Calculated properties

Y2Si5 in Pmmn | r²SCAN | total magnetic moment per atom: 0.00 μB/atom
GeTeSe4 in Cm | r2SCAN+rVV10 | total magnetic moment per atom: 0.00 μB/atom
Li2MoTe3 in P1 | r²SCAN | total magnetic moment per atom: 0.00 μB/atom
CaFe3 in P4mm | r²SCAN | total magnetic moment per atom: 2.19 μB/atom
CaPd3 in P63/mmc | r²SCAN | total magnetic moment per atom: 0.00 μB/atom
post-perovskite sodium nickel fluoride | r²SCAN | total magnetic moment per atom: 0.00 μB/atom [experiment: NaNiF3 (phase not stated): saturation moment per atom 0.0118 μB (in a saturating field, 77 K, weak ferromagnetic moment of canted antiferromagnet)]
Mo4Si in P-4m2 | r²SCAN | total magnetic moment per atom: 0.00 μB/atom
YHf3N5 in Cm | r²SCAN | total magnetic moment per atom: 0.00 μB/atom
alpha-aluminum arsenate | r²SCAN | total magnetic moment per atom: 0.00 μB/atom
VMo2MnB8 in R3m | GGA-PBEsol | total magnetic moment per atom: 0.14 μB/atom
BaZnTi2N4 in Pmma | r²SCAN | total magnetic moment per atom: 0.00 μB/atom
ScSbF6 in P42/mcm | r2SCAN+rVV10 | total magnetic moment per atom: 0.00 μB/atom
CsK4GeO3(NH)(NH2) in P1 | r²SCAN | total magnetic moment per atom: 0.00 μB/atom
beta-zinc molybdate | r²SCAN | total magnetic moment per atom: 0.00 μB/atom
ZrPdB in Cmcm | r²SCAN | total magnetic moment per atom: 0.00 μB/atom
BaSrI4 in P21/m | r²SCAN | total magnetic moment per atom: 0.00 μB/atom
Ti7Mn8Sn5 in I4/m | r²SCAN | total magnetic moment per atom: 0.85 μB/atom
Nb6C in P4/mmm | r²SCAN | total magnetic moment per atom: 0.00 μB/atom
SrLaIn4 in Imm2 | r²SCAN | total magnetic moment per atom: 0.00 μB/atom
Y2Cu2O5 in I41/amd | HSE | total magnetic moment per atom: 0.00 μB/atom
ThScAu2InSn in P3m1 | r²SCAN | total magnetic moment per atom: 0.00 μB/atom
TiTa2V2C4As in P63/mmc | r²SCAN (remark: the magnetic order is undecided) | total magnetic moment per atom: 0.00 μB/atom
tungsten diarsenide in C2/m | r2SCAN+rVV10 | total magnetic moment per atom: 0.00 μB/atom
BaZrSe3 in Pnma | r²SCAN | total magnetic moment per atom: 0.00 μB/atom
SnGe2 in P63/mmc | r²SCAN | total magnetic moment per atom: 0.00 μB/atom
Zn4B6O13 in I-43m | HSE | total magnetic moment per atom: 0.00 μB/atom
CaHf5Pd in I4/mmm | r²SCAN | total magnetic moment per atom: 0.00 μB/atom
SrYO2 in Fd-3m | r²SCAN | total magnetic moment per atom: 0.00 μB/atom
Al2Ge2O7 in P-1 | r²SCAN | total magnetic moment per atom: 0.00 μB/atom
Sr2Y2O5 in C2/m | r²SCAN | total magnetic moment per atom: 0.00 μB/atom
NbOF in Pmmm | r²SCAN | total magnetic moment per atom: 0.00 μB/atom
MgSnN2 in I-42d | r²SCAN | total magnetic moment per atom: 0.00 μB/atom